Relaxed structures from a DFT study of W on Hf's site near the interface of amorphous HfO2 on monolayer WS2

They can include metastable forms and reference structures, such as a clean host or a free molecule. Learned potentials proposed many of the starting structures, and made any amorphous part.

A periodic cell (H8Hf45O96S32W17, charge +2), relaxed in r2SCAN+rVV10:
198
Lattice="12.6808 0 0 0 10.9819 0 0 0 19.6542" pbc="T T T"
S 1.351 1.423 1.529
S 4.5 1.429 1.521
S 7.668 1.424 1.486
S 10.875 1.425 1.521
S 9.282 4.146 1.502
S 2.924 4.162 1.537
S 6.086 4.164 1.503
S 12.457 4.151 1.508
S 1.356 6.911 1.492
S 4.496 6.927 1.531
S 7.671 6.907 1.48
S 10.863 6.894 1.466
S 2.944 9.675 1.506
S 6.088 9.673 1.523
S 9.276 9.678 1.485
S 12.467 9.674 1.475
W 9.259 0.512 3.047
W 9.265 5.995 3.036
W 7.681 8.737 3.044
W 10.876 8.735 3.016
W 2.93 0.509 3.092
W 6.094 0.515 3.079
W 12.45 0.494 3.083
W 1.346 3.249 3.101
W 4.516 3.255 3.089
W 7.682 3.253 3.054
W 10.864 3.257 3.081
W 2.926 6.001 3.082
W 6.098 5.999 3.065
W 12.449 5.996 3.05
W 1.356 8.74 3.053
W 4.514 8.752 3.084
S 7.684 1.429 4.627
S 10.825 1.404 4.625
S 6.113 4.176 4.632
S 9.264 4.179 4.624
S 12.439 4.191 4.639
S 1.34 6.919 4.631
S 4.521 6.912 4.642
S 7.693 6.916 4.609
S 10.843 6.912 4.581
S 9.284 9.631 4.562
S 12.448 9.621 4.598
S 2.927 9.652 4.641
S 6.114 9.657 4.642
S 1.338 1.409 4.661
S 4.516 1.425 4.656
S 2.94 4.182 4.658
H 8.846 10.052 6.698
H 11.223 7.239 6.934
O 11.929 2.529 7.207
H 8.976 3.406 7.157
O 11.86 10.688 7.249
H 6.259 5.418 7.424
O 12.044 7.414 7.416
O 9.096 10.702 7.364
Hf 10.582 1.163 7.503
O 2.645 2.651 7.469
O 1.711 9.155 7.548
O 6.643 6.3 7.561
O 1.538 4.919 7.699
O 3.503 6.899 7.832
O 8.892 2.788 7.906
O 5.333 3.884 7.882
O 5.292 1.122 8.201
Hf 0.777 2.997 8.276
O 3.907 9.998 8.335
Hf 3.526 4.525 8.358
O 11.095 4.857 8.443
Hf 12.433 9.252 8.352
O 7.521 8.951 8.511
W 2.946 8.367 8.621
Hf 3.351 1.242 8.744
Hf 6.721 2.636 8.684
Hf 0.071 5.88 8.697
Hf 5.908 10.154 8.912
O 1.17 1.287 9.217
O 7.478 0.6 9.302
Hf 7.203 6.987 9.271
O 1.245 7.534 9.256
O 10.418 0.704 9.42
O 9.148 6.404 9.45
O 10.675 8.803 9.421
Hf 9.041 10.022 9.441
O 5.327 8.107 9.541
O 7.494 4.438 9.578
Hf 9.621 4.359 9.704
O 3.371 3.031 9.8
O 0.662 4.21 9.944
O 3.619 5.48 10.198
O 0.44 9.855 10.175
O 6.011 2.522 10.518
O 3.138 0.409 10.558
O 11.176 3.142 10.617
O 12.188 6.553 10.59
O 3.021 8.424 10.563
O 5.684 10.607 10.807
O 8.418 8.496 10.885
O 8.584 2.647 10.959
Hf 10.181 7.297 11.021
O 6.412 6.191 11.085
Hf 1.124 0.61 11.162
Hf 4.572 7.021 11.184
Hf 10.311 1.531 11.339
Hf 0.735 8.149 11.264
Hf 7.111 1.033 11.447
O 10.247 5.287 11.431
O 8.876 10.893 11.354
Hf 3.011 3.978 11.622
Hf 6.842 4.143 11.606
Hf 12.224 4.636 11.727
Hf 3.978 10.261 12.004
O 1.744 2.34 12.132
O 1.495 5.29 12.08
O 12.026 0.735 12.218
O 11.583 8.381 12.153
O 4.939 4.122 12.383
O 1.906 10.169 12.409
O 5.111 8.588 12.462
Hf 8.251 9.266 12.808
O 3.745 6.472 13.014
O 9.289 7.364 13.024
O 1.555 7.849 13.003
O 6.911 2.387 13.05
O 8.201 4.658 13.054
O 4.469 0.687 13.168
O 7.05 10.81 13.164
O 9.793 1.682 13.307
O 12.259 3.547 13.441
O 12.147 6.148 13.618
O 9.914 9.82 13.606
O 2.842 3.967 13.776
Hf 1.825 6.056 14.005
Hf 11.158 0.355 14.184
Hf 1.318 2.579 14.197
O 6.025 5.923 14.17
Hf 11.038 7.924 14.158
Hf 8.549 3.01 14.336
Hf 4.966 7.668 14.306
Hf 8.038 6.272 14.427
O 7.146 8.287 14.377
Hf 1.588 9.438 14.396
Hf 5.935 0.886 14.508
Hf 4.698 4.421 14.524
O 12.238 9.572 14.586
O 1.702 0.53 14.662
O 3.571 9.139 14.771
O 4.827 2.473 15.226
Hf 11.563 4.78 15.182
O 9.967 6.133 15.173
O 0.955 4.574 15.335
O 12.438 1.742 15.396
O 3.515 5.918 15.42
O 1.391 7.539 15.358
O 10.189 3.26 15.499
O 7.765 4.51 15.532
O 7.544 1.77 15.582
O 5.712 10.322 15.723
O 10.178 0.534 15.855
O 9.91 8.684 15.911
O 2.252 2.578 16.145
O 11.975 6.636 16.309
O 5.222 7.803 16.326
O 7.832 6.918 16.489
O 5.277 4.526 16.629
Hf 7.067 8.877 16.606
O 1.645 9.668 16.623
Hf 1.263 0.714 16.744
Hf 3.903 9.515 16.829
Hf 11.213 2.098 17.086
Hf 10.167 7.093 17.149
Hf 4.222 2.433 17.166
O 11.824 4.129 17.174
Hf 0.824 7.747 17.238
O 8.072 10.507 17.186
O 3.33 0.519 17.329
Hf 1.224 3.989 17.319
O 12.066 0.111 17.445
Hf 7.194 5.068 17.369
Hf 3.809 6.017 17.443
Hf 10.246 10.175 17.404
Hf 7.738 1.536 17.568
O 1.616 5.945 17.815
O 3.066 7.929 17.792
O 5.795 1.571 17.985
O 0.52 2.222 18.035
O 11.604 8.433 17.966
O 3.24 4.023 18.052
O 9.743 1.255 18.236
O 7.835 3.429 18.159
O 5.644 9.365 18.156
O 9.15 5.656 18.262
O 8.946 8.489 18.274
O 5.66 6.127 18.516
H 5.846 10.193 18.616
H 9.515 4.875 18.697
H 5.816 6.928 19.032
H 8.813 8.304 19.21

A periodic cell (H8Hf45O96S32W17, charge +2), relaxed in r2SCAN+rVV10:
198
Lattice="12.6808 0 0 0 10.9819 0 0 0 19.6542" pbc="T T T"
S 1.347 1.353 1.528
S 4.494 1.358 1.526
S 7.66 1.355 1.488
S 10.867 1.358 1.519
S 2.919 4.094 1.538
S 6.077 4.098 1.502
S 9.275 4.086 1.498
S 12.453 4.087 1.504
S 1.351 6.844 1.496
S 7.665 6.843 1.486
S 10.857 6.832 1.469
S 4.489 6.861 1.537
S 2.939 9.605 1.515
S 6.079 9.601 1.53
S 9.268 9.608 1.495
S 12.46 9.605 1.478
W 9.252 0.447 3.05
W 9.26 5.931 3.04
W 10.871 8.669 3.023
W 2.921 0.44 3.099
W 6.088 0.445 3.083
W 12.444 0.427 3.081
W 1.34 3.18 3.1
W 4.51 3.186 3.091
W 7.675 3.188 3.052
W 10.858 3.193 3.075
W 2.921 5.931 3.086
W 6.092 5.931 3.067
W 12.443 5.929 3.051
W 1.348 8.673 3.057
W 4.507 8.682 3.097
W 7.672 8.67 3.054
S 10.821 1.345 4.62
S 7.678 1.366 4.628
S 6.109 4.107 4.631
S 9.258 4.112 4.62
S 12.433 4.123 4.636
S 1.333 6.848 4.632
S 4.516 6.839 4.649
S 7.686 6.846 4.616
S 10.841 6.845 4.588
S 9.278 9.566 4.568
S 12.441 9.561 4.603
S 1.327 1.343 4.662
S 4.509 1.357 4.66
S 2.933 4.109 4.66
S 2.914 9.581 4.653
S 6.108 9.59 4.651
H 8.885 10.013 6.683
H 11.35 7.427 6.862
H 8.953 3.413 7.118
O 11.878 2.565 7.235
O 11.874 10.714 7.228
O 12.149 7.56 7.391
O 9.08 10.677 7.355
Hf 10.573 1.155 7.471
O 2.517 2.514 7.459
H 6.159 5.449 7.463
O 6.511 6.346 7.609
O 3.341 7.221 7.633
O 1.585 4.888 7.699
O 5.343 3.877 7.816
O 8.891 2.832 7.899
O 4.153 9.966 7.922
O 1.879 9.927 8.12
O 5.159 1.181 8.305
Hf 0.703 3.01 8.349
Hf 3.501 4.271 8.374
O 11.2 4.935 8.435
Hf 12.521 9.367 8.433
Hf 3.103 0.865 8.514
Hf 0.173 5.974 8.635
O 7.462 8.965 8.563
Hf 6.676 2.641 8.681
W 3.128 8.525 8.72
Hf 5.92 10.261 8.896
O 1.267 7.753 9.104
O 7.48 0.674 9.249
O 1.05 1.31 9.311
Hf 7.237 6.989 9.267
O 10.41 0.721 9.397
O 9.156 6.433 9.37
O 10.683 8.851 9.416
Hf 9.044 10.039 9.429
O 5.044 8.227 9.496
Hf 9.657 4.387 9.636
O 7.505 4.485 9.569
O 3.275 2.916 9.798
O 0.722 4.285 9.973
O 3.619 5.455 10.098
O 3.133 0.188 10.393
O 0.319 9.875 10.357
O 6.021 2.58 10.533
O 12.252 6.606 10.523
O 11.207 3.174 10.556
O 2.952 8.332 10.694
O 5.752 10.63 10.819
O 8.612 2.69 10.945
O 8.441 8.508 10.87
O 6.394 6.279 11.031
Hf 10.209 7.348 10.984
Hf 1.142 0.603 11.217
Hf 4.496 6.961 11.217
Hf 10.329 1.569 11.307
Hf 0.768 8.138 11.254
O 8.873 10.926 11.321
O 10.279 5.336 11.361
Hf 7.128 1.093 11.453
Hf 2.981 3.96 11.563
Hf 6.847 4.205 11.58
Hf 12.246 4.685 11.699
Hf 4.032 10.248 11.972
O 1.522 5.352 12.065
O 12.037 0.796 12.231
O 1.785 2.323 12.155
O 11.576 8.354 12.154
O 4.915 4.243 12.312
O 5.151 8.583 12.435
O 1.999 10.222 12.463
Hf 8.255 9.3 12.79
O 6.895 2.462 13.034
O 8.218 4.708 13.023
O 9.288 7.395 13.007
O 1.504 7.891 13.038
O 4.514 0.711 13.106
O 3.726 6.542 13.052
O 7.101 10.876 13.177
O 9.787 1.712 13.275
O 12.288 3.58 13.405
O 12.159 6.164 13.614
O 9.922 9.851 13.578
O 2.847 3.997 13.747
Hf 1.818 6.086 14.012
O 6.028 5.96 14.143
Hf 11.044 7.951 14.136
Hf 11.156 0.39 14.17
Hf 1.331 2.607 14.203
Hf 8.553 3.05 14.307
Hf 4.996 7.721 14.307
Hf 8.049 6.309 14.41
O 7.16 8.328 14.373
Hf 1.599 9.471 14.412
Hf 5.932 0.917 14.498
Hf 4.694 4.457 14.501
O 12.241 9.609 14.569
O 1.716 0.563 14.684
O 3.583 9.159 14.782
O 4.817 2.506 15.198
Hf 11.57 4.804 15.172
O 9.979 6.165 15.156
O 0.96 4.595 15.333
O 12.442 1.779 15.386
O 3.51 5.919 15.429
O 1.406 7.563 15.38
O 10.194 3.289 15.474
O 7.774 4.545 15.507
O 7.546 1.811 15.553
O 5.717 10.348 15.705
O 10.178 0.571 15.842
O 9.914 8.718 15.895
O 2.26 2.612 16.148
O 11.982 6.653 16.316
O 5.242 7.831 16.329
O 7.845 6.946 16.473
O 5.288 4.546 16.611
Hf 7.083 8.908 16.603
O 1.651 9.696 16.638
Hf 1.274 0.745 16.75
Hf 3.913 9.541 16.835
Hf 11.218 2.126 17.075
Hf 10.169 7.123 17.133
Hf 4.232 2.47 17.15
O 11.827 4.152 17.165
Hf 0.828 7.77 17.248
O 8.081 10.545 17.163
O 3.342 0.551 17.327
Hf 1.227 4.018 17.321
Hf 7.205 5.096 17.348
O 12.069 0.142 17.434
Hf 3.817 6.037 17.443
Hf 10.25 10.205 17.387
Hf 7.75 1.572 17.539
O 1.621 5.97 17.826
O 3.081 7.951 17.795
O 5.808 1.602 17.962
O 0.525 2.252 18.037
O 11.596 8.464 17.959
O 7.85 3.461 18.138
O 3.251 4.051 18.052
O 5.658 9.418 18.149
O 9.747 1.287 18.224
O 9.158 5.686 18.25
O 8.932 8.522 18.251
O 5.675 6.139 18.508
H 5.855 10.259 18.587
H 9.523 4.905 18.683
H 5.835 6.927 19.043
H 8.802 8.357 19.191

A periodic cell (H8Hf45O96S32W17, charge +2), relaxed in HSE06+D3(BJ):
198
Lattice="12.6808 0 0 0 10.9819 0 0 0 19.6542" pbc="T T T"
S 1.571 1.499 1.512
S 4.712 1.506 1.532
S 7.866 1.498 1.491
S 11.076 1.501 1.491
S 3.146 4.242 1.549
S 6.292 4.237 1.527
S 9.481 4.222 1.501
S 12.666 4.227 1.502
S 1.568 6.979 1.506
S 7.872 6.975 1.498
S 11.071 6.958 1.47
S 0 9.738 1.464
S 3.158 9.746 1.51
S 6.297 9.743 1.523
S 9.484 9.734 1.476
S 4.708 7.006 1.56
W 9.471 0.581 3.014
W 12.659 0.574 3.041
W 7.891 3.324 3.05
W 9.474 6.066 3.031
W 12.655 6.063 3.041
W 1.567 8.815 3.04
W 7.891 8.81 3.038
W 11.089 8.803 2.998
W 3.135 0.582 3.08
W 6.304 0.584 3.072
W 1.555 3.32 3.078
W 4.724 3.327 3.093
W 11.069 3.326 3.052
W 3.135 6.072 3.088
W 6.307 6.07 3.077
W 4.725 8.831 3.083
S 9.508 9.709 4.528
S 1.536 1.486 4.62
S 4.72 1.492 4.635
S 7.906 1.495 4.597
S 11.039 1.477 4.571
S 3.134 4.245 4.644
S 6.325 4.241 4.626
S 9.48 4.245 4.597
S 12.644 4.246 4.609
S 1.541 6.993 4.609
S 4.728 6.994 4.633
S 7.908 6.991 4.599
S 11.056 6.982 4.562
S 3.13 9.728 4.622
S 6.327 9.732 4.624
S 12.66 9.72 4.554
H 8.822 9.95 6.636
H 11.435 8.308 6.805
H 8.803 3.464 7.086
O 12.275 8.074 7.208
O 11.727 10.743 7.186
O 11.632 2.609 7.342
O 8.901 10.613 7.325
Hf 10.414 1.129 7.43
H 6.147 5.553 7.379
O 2.017 10.711 7.535
O 2.164 2.848 7.59
O 6.704 6.315 7.576
O 3.65 6.432 7.667
O 5.178 3.863 7.824
O 8.726 2.892 7.863
O 1.281 5.101 8.038
O 4.934 1.072 8.092
O 4.122 9.193 8.1
Hf 0.444 9.835 8.172
Hf 3.335 4.397 8.359
Hf 12.596 6.41 8.392
Hf 2.908 1.2 8.542
O 11.314 4.927 8.531
Hf 0.306 3.251 8.588
O 7.278 8.928 8.624
Hf 6.56 2.729 8.652
O 1.59 7.92 8.706
Hf 5.831 10.357 8.724
W 3.484 7.725 8.853
O 7.303 0.734 9.16
O 10.236 0.681 9.34
O 0.817 1.378 9.34
O 9.154 6.348 9.372
Hf 7.192 6.889 9.357
O 10.502 8.734 9.433
Hf 8.973 9.93 9.379
O 7.416 4.471 9.585
Hf 9.617 4.362 9.655
O 5.153 7.507 9.713
O 3.311 2.96 9.82
O 3.428 5.538 10.143
O 0.409 9.815 10.189
O 2.989 0.173 10.311
O 12.415 6.685 10.344
O 11.152 3.117 10.424
O 5.928 2.557 10.502
O 0.864 3.901 10.469
O 5.621 10.52 10.653
O 3.015 8.092 10.778
O 8.549 2.686 10.922
Hf 10.184 7.376 10.936
O 8.354 8.419 10.879
Hf 1.057 0.584 11.194
Hf 10.236 1.526 11.233
O 8.749 10.885 11.241
O 10.346 5.343 11.319
O 6.554 6.167 11.26
Hf 0.862 8.161 11.282
Hf 6.996 1.018 11.366
Hf 2.705 3.892 11.527
Hf 6.806 4.126 11.607
Hf 4.579 6.582 11.556
Hf 12.247 4.715 11.805
Hf 3.905 10.089 11.794
O 11.928 0.724 12.147
O 11.612 8.258 12.12
O 4.804 4.48 12.229
O 1.474 5.48 12.151
O 1.839 2.123 12.272
O 5.091 8.484 12.422
O 1.876 10.069 12.384
Hf 8.195 9.255 12.769
O 4.428 0.475 13.025
O 6.782 2.389 12.977
O 8.183 4.626 13.046
O 9.263 7.363 13.005
O 1.42 7.842 13.12
O 7.002 10.82 13.084
O 9.719 1.676 13.218
O 12.281 3.506 13.377
O 3.695 6.537 13.436
O 9.881 9.814 13.505
O 2.76 3.969 13.711
O 12.091 6.098 13.695
Hf 11.09 0.369 14.128
Hf 1.723 6.044 14.125
Hf 10.986 7.934 14.089
Hf 1.312 2.529 14.239
O 5.966 6.014 14.238
Hf 8.483 2.965 14.292
Hf 5.799 0.835 14.415
Hf 8.016 6.252 14.411
Hf 5.056 7.889 14.381
O 7.192 8.303 14.397
Hf 1.521 9.408 14.449
O 12.175 9.605 14.512
Hf 4.562 4.54 14.551
O 1.687 0.471 14.71
O 3.463 9.05 14.901
O 4.735 2.475 15.121
Hf 11.491 4.736 15.248
O 9.948 6.15 15.181
O 12.396 1.692 15.367
O 10.126 3.215 15.45
O 0.858 4.481 15.368
O 7.447 1.715 15.486
O 7.733 4.494 15.497
O 1.206 7.515 15.457
O 5.667 10.168 15.557
O 3.242 5.639 15.664
O 10.126 0.506 15.813
O 9.958 8.662 15.881
O 2.217 2.532 16.161
O 5.171 7.765 16.419
O 7.799 6.904 16.485
O 5.227 4.468 16.622
O 11.919 6.419 16.559
Hf 7.006 8.857 16.66
O 1.57 9.609 16.719
Hf 1.236 0.655 16.769
Hf 3.798 9.418 16.916
Hf 11.177 2.013 17.069
Hf 4.187 2.395 17.102
O 8.033 10.481 17.111
O 11.764 3.986 17.198
Hf 10.111 7.073 17.152
O 3.296 0.469 17.317
Hf 7.157 5.03 17.339
O 12.007 0.071 17.431
Hf 1.167 3.922 17.353
Hf 0.746 7.65 17.353
Hf 10.204 10.138 17.369
Hf 7.708 1.507 17.467
Hf 3.721 5.89 17.571
O 5.769 1.483 17.881
O 2.98 7.832 17.875
O 0.5 2.141 18.047
O 1.553 5.839 17.971
O 11.537 8.414 17.986
O 7.789 3.381 18.1
O 3.198 3.896 18.111
O 5.574 9.514 18.137
O 9.683 1.197 18.199
O 9.093 5.624 18.256
O 8.874 8.493 18.261
H 5.72 10.431 18.419
O 5.633 5.982 18.555
H 9.466 4.859 18.7
H 5.783 6.631 19.247
H 8.758 8.339 19.201

A periodic cell (H8Hf45O96S32W17, charge +1, net moment 1 μB), relaxed in HSE06+D3(BJ):
198
Lattice="12.6808 0 0 0 10.9819 0 0 0 19.6542" pbc="T T T"
S 1.576 1.481 1.512
S 4.715 1.488 1.532
S 7.869 1.479 1.488
S 11.08 1.481 1.489
S 3.15 4.226 1.548
S 6.294 4.221 1.524
S 9.485 4.204 1.495
S 12.671 4.21 1.499
S 11.076 6.943 1.466
S 1.574 6.963 1.506
S 7.874 6.959 1.496
S 0.005 9.72 1.465
S 3.162 9.728 1.513
S 6.3 9.724 1.524
S 9.488 9.717 1.477
S 4.711 6.99 1.561
W 9.475 0.564 3.013
W 12.663 0.556 3.04
W 7.894 3.307 3.046
W 11.073 3.308 3.048
W 9.478 6.048 3.025
W 12.659 6.046 3.039
W 1.571 8.798 3.043
W 7.895 8.792 3.037
W 11.093 8.786 2.998
W 3.138 0.564 3.082
W 6.308 0.566 3.071
W 1.559 3.303 3.077
W 4.728 3.31 3.092
W 3.139 6.055 3.089
W 6.311 6.053 3.076
W 4.728 8.813 3.086
S 9.511 9.692 4.53
S 1.539 1.47 4.621
S 4.725 1.475 4.635
S 7.909 1.48 4.593
S 11.044 1.46 4.569
S 3.137 4.226 4.643
S 6.329 4.223 4.623
S 9.484 4.228 4.591
S 12.647 4.228 4.606
S 1.544 6.974 4.61
S 4.732 6.975 4.636
S 7.914 6.972 4.597
S 11.057 6.963 4.557
S 3.133 9.71 4.627
S 6.332 9.714 4.624
S 12.662 9.703 4.557
H 8.807 9.974 6.652
H 11.402 8.275 6.805
H 8.814 3.44 7.094
O 12.25 8.027 7.18
O 11.712 10.688 7.197
O 11.671 2.59 7.312
O 8.901 10.656 7.319
H 6.169 5.52 7.394
Hf 10.448 1.113 7.455
O 1.966 10.737 7.526
O 2.198 2.838 7.573
O 6.72 6.296 7.555
O 3.635 6.417 7.661
O 5.192 3.843 7.81
O 8.744 2.861 7.866
O 1.281 5.097 8.01
O 4.972 1.068 8.116
Hf 0.449 9.778 8.184
Hf 3.356 4.396 8.338
O 4.096 9.281 8.263
Hf 12.605 6.411 8.418
Hf 2.924 1.175 8.54
O 11.321 4.902 8.542
Hf 0.333 3.255 8.564
O 7.32 8.934 8.583
Hf 6.558 2.674 8.653
Hf 5.783 10.276 8.738
O 1.442 7.921 8.844
W 3.467 7.645 8.924
O 7.323 0.722 9.202
Hf 7.188 6.908 9.335
O 10.261 0.688 9.364
O 0.844 1.419 9.357
O 9.163 6.348 9.364
O 10.494 8.74 9.428
Hf 8.964 9.951 9.385
O 7.425 4.448 9.575
Hf 9.614 4.366 9.657
O 5.24 7.572 9.735
O 3.314 2.976 9.815
O 3.434 5.562 10.133
O 0.369 9.863 10.203
O 2.985 0.201 10.334
O 0.863 3.934 10.443
O 12.35 6.658 10.386
O 5.928 2.552 10.508
O 11.154 3.128 10.459
O 5.624 10.525 10.679
O 8.554 2.689 10.947
Hf 10.176 7.376 10.929
O 3.026 8.094 10.851
O 8.346 8.433 10.876
Hf 1.061 0.604 11.197
Hf 0.857 8.17 11.221
Hf 10.239 1.534 11.252
O 10.308 5.337 11.336
O 6.598 6.157 11.263
O 8.765 10.886 11.263
Hf 7 1.009 11.356
Hf 2.704 3.918 11.508
Hf 4.627 6.606 11.534
Hf 6.821 4.12 11.594
Hf 12.228 4.722 11.779
Hf 3.905 10.064 11.775
O 1.46 5.483 12.141
O 11.594 8.282 12.114
O 11.934 0.748 12.178
O 4.814 4.493 12.221
O 1.828 2.159 12.267
O 5.14 8.489 12.436
O 1.872 10.084 12.381
Hf 8.189 9.258 12.768
O 6.773 2.387 12.985
O 9.251 7.37 13.009
O 4.4 0.432 13.052
O 8.177 4.624 13.063
O 1.385 7.851 13.092
O 7.003 10.824 13.093
O 9.715 1.678 13.238
O 12.267 3.53 13.384
O 3.697 6.551 13.413
O 9.873 9.821 13.518
O 2.758 3.988 13.701
O 12.077 6.111 13.688
Hf 11.088 0.369 14.132
Hf 1.722 6.065 14.097
Hf 10.99 7.943 14.07
Hf 1.3 2.552 14.225
O 5.966 6.02 14.242
Hf 8.473 2.965 14.295
Hf 5.786 0.838 14.399
Hf 8.015 6.256 14.411
Hf 5.047 7.888 14.377
O 7.191 8.312 14.416
Hf 1.518 9.417 14.415
Hf 4.56 4.548 14.527
O 12.172 9.609 14.525
O 1.672 0.485 14.696
O 3.455 9.051 14.894
O 4.731 2.489 15.109
Hf 11.489 4.745 15.23
O 9.943 6.156 15.184
O 12.39 1.707 15.368
O 0.859 4.502 15.359
O 1.212 7.529 15.44
O 7.437 1.721 15.496
O 10.12 3.226 15.457
O 7.734 4.5 15.507
O 3.25 5.659 15.645
O 5.658 10.18 15.567
O 10.119 0.517 15.82
O 9.949 8.674 15.887
O 2.214 2.547 16.149
O 5.168 7.772 16.422
O 11.922 6.435 16.545
O 7.795 6.911 16.495
O 5.225 4.476 16.618
Hf 7.002 8.865 16.647
O 1.57 9.623 16.712
Hf 1.231 0.668 16.752
Hf 3.795 9.435 16.902
Hf 11.171 2.028 17.065
Hf 4.186 2.414 17.087
Hf 10.114 7.082 17.145
O 8.027 10.486 17.134
O 11.764 4.002 17.192
O 3.294 0.486 17.303
Hf 1.165 3.937 17.338
Hf 7.154 5.037 17.339
Hf 0.749 7.667 17.332
O 12.005 0.084 17.433
Hf 10.203 10.147 17.368
Hf 7.701 1.516 17.469
Hf 3.722 5.908 17.55
O 5.761 1.502 17.886
O 2.979 7.848 17.868
O 0.502 2.155 18.04
O 1.555 5.854 17.958
O 11.546 8.424 17.981
O 7.782 3.39 18.113
O 3.195 3.913 18.1
O 5.566 9.523 18.137
O 9.68 1.216 18.203
O 9.099 5.629 18.254
O 8.89 8.497 18.271
H 5.715 10.44 18.412
O 5.627 5.991 18.555
H 9.476 4.851 18.672
H 5.78 6.672 19.215
H 8.78 8.342 19.21

A periodic cell (H8Hf45O96S32W17, charge +1, net moment 1 μB), relaxed in HSE06+D3(BJ):
198
Lattice="12.6808 0 0 0 10.9819 0 0 0 19.6542" pbc="T T T"
S 1.22 1.352 1.537
S 4.381 1.356 1.535
S 7.555 1.356 1.526
S 2.798 4.09 1.544
S 5.968 4.097 1.525
S 9.156 4.091 1.534
S 12.323 4.089 1.529
S 1.226 6.842 1.513
S 7.553 6.848 1.52
S 10.733 6.837 1.508
S 4.376 6.856 1.544
S 2.815 9.603 1.524
S 5.967 9.599 1.548
S 9.141 9.612 1.545
S 12.327 9.605 1.505
S 10.739 1.362 1.557
W 2.801 0.443 3.091
W 5.97 0.444 3.088
W 12.325 0.431 3.089
W 9.136 0.451 3.087
W 1.219 3.179 3.096
W 4.39 3.184 3.086
W 7.557 3.188 3.073
W 10.739 3.197 3.096
W 2.802 5.928 3.08
W 5.973 5.93 3.074
W 9.14 5.932 3.064
W 12.323 5.931 3.064
W 1.225 8.674 3.059
W 4.387 8.681 3.09
W 7.55 8.671 3.077
W 10.748 8.672 3.05
S 1.212 1.344 4.64
S 4.387 1.356 4.641
S 7.548 1.366 4.636
S 10.722 1.354 4.637
S 2.812 4.103 4.639
S 5.977 4.106 4.625
S 9.137 4.113 4.63
S 12.323 4.123 4.634
S 1.222 6.849 4.619
S 4.39 6.841 4.63
S 7.559 6.844 4.622
S 10.725 6.845 4.598
S 2.796 9.585 4.631
S 5.975 9.592 4.644
S 9.152 9.567 4.59
S 12.328 9.566 4.602
H 8.971 10.139 6.694
H 11.279 7.396 6.858
O 2.521 2.088 7.249
H 8.986 3.404 7.164
O 12.056 2.582 7.325
O 11.879 10.694 7.256
O 12.093 7.51 7.357
O 9.153 10.796 7.37
Hf 10.693 1.229 7.549
H 6.289 5.401 7.508
O 6.578 6.315 7.639
O 1.648 4.832 7.667
O 3.558 6.846 7.816
O 8.932 2.801 7.919
O 5.305 3.858 7.856
O 1.847 9.771 7.938
O 4.204 9.749 8.014
O 5.167 1.05 8.285
Hf 1.03 2.889 8.316
O 10.99 4.977 8.348
Hf 3.12 0.602 8.38
Hf 3.605 4.701 8.395
Hf 12.485 9.295 8.415
O 7.591 8.986 8.475
Hf 0.051 5.819 8.587
W 2.966 8.327 8.573
Hf 6.604 2.574 8.697
Hf 5.971 10.152 8.931
O 1.186 7.589 9.083
O 7.493 0.651 9.287
O 1.095 1.167 9.296
Hf 7.231 7.052 9.302
O 10.47 0.722 9.448
O 10.692 8.839 9.418
Hf 9.083 10.075 9.421
O 9.133 6.417 9.47
O 2.993 3.226 9.61
O 7.494 4.38 9.579
Hf 9.611 4.384 9.654
O 5.51 8.173 9.726
O 0.539 4.265 9.865
O 3.782 5.511 10.23
O 0.415 9.773 10.328
O 3.176 0.255 10.374
O 12.194 6.552 10.477
O 3.035 8.3 10.525
O 5.976 2.532 10.553
O 11.127 3.183 10.61
O 5.792 10.615 10.84
O 8.458 8.536 10.877
O 8.581 2.65 11.029
Hf 10.204 7.324 10.99
O 6.484 6.192 11.123
Hf 1.182 0.562 11.195
Hf 4.654 7.066 11.235
Hf 0.799 8.024 11.209
Hf 10.331 1.56 11.349
O 8.897 10.923 11.343
O 10.274 5.325 11.412
Hf 7.14 1.072 11.473
Hf 3.034 3.983 11.546
Hf 6.872 4.155 11.601
Hf 12.226 4.66 11.66
Hf 4.068 10.309 11.94
O 1.543 5.338 11.988
O 1.835 2.31 12.121
O 11.636 8.297 12.141
O 12.068 0.777 12.22
O 4.949 4.144 12.374
O 5.116 8.635 12.522
O 2.07 10.217 12.454
Hf 8.295 9.298 12.797
O 9.308 7.397 13.015
O 1.591 7.873 12.985
O 4.563 0.733 13.108
O 6.929 2.422 13.082
O 8.227 4.681 13.069
O 3.796 6.499 13.066
O 7.136 10.856 13.203
O 9.837 1.698 13.321
O 12.335 3.579 13.391
O 12.222 6.162 13.633
O 9.98 9.83 13.564
O 2.84 4.016 13.733
Hf 1.843 6.07 13.973
Hf 11.081 7.946 14.109
Hf 11.213 0.368 14.165
Hf 1.36 2.599 14.168
O 6.061 5.946 14.203
Hf 8.589 3.037 14.326
Hf 4.998 7.693 14.341
Hf 8.081 6.297 14.429
O 7.185 8.312 14.384
Hf 1.644 9.449 14.38
Hf 5.969 0.921 14.501
Hf 4.701 4.458 14.488
O 12.292 9.589 14.541
O 1.737 0.54 14.666
O 3.598 9.127 14.842
O 4.849 2.509 15.206
Hf 11.614 4.801 15.175
O 10.031 6.183 15.152
O 0.992 4.577 15.327
O 1.402 7.546 15.343
O 12.48 1.763 15.369
O 3.527 5.918 15.437
O 10.241 3.289 15.476
O 7.848 4.549 15.547
O 7.578 1.806 15.583
O 5.742 10.338 15.71
O 10.226 0.549 15.835
O 9.999 8.711 15.9
O 2.297 2.592 16.124
O 12.028 6.578 16.38
O 5.262 7.82 16.361
O 7.882 6.964 16.501
O 5.32 4.547 16.621
Hf 7.083 8.917 16.59
O 1.682 9.678 16.629
Hf 1.312 0.727 16.726
Hf 3.927 9.524 16.856
Hf 11.263 2.106 17.058
Hf 4.263 2.451 17.148
Hf 10.228 7.121 17.14
O 11.875 4.109 17.162
Hf 0.877 7.74 17.23
O 8.115 10.519 17.189
O 3.363 0.54 17.33
Hf 1.267 3.994 17.301
O 12.108 0.137 17.431
Hf 7.237 5.094 17.364
Hf 3.847 6.013 17.447
Hf 10.301 10.193 17.375
Hf 7.78 1.56 17.556
O 1.677 5.938 17.825
O 3.094 7.931 17.805
O 11.683 8.45 17.947
O 5.833 1.58 17.967
O 0.579 2.226 18.018
O 3.284 4.019 18.049
O 9.782 1.288 18.209
O 7.847 3.45 18.163
O 9.204 5.67 18.247
O 5.682 9.428 18.159
O 9.07 8.528 18.297
O 5.693 6.117 18.539
H 5.873 10.282 18.561
H 9.568 4.887 18.665
H 5.854 6.899 19.07
H 8.983 8.407 19.244
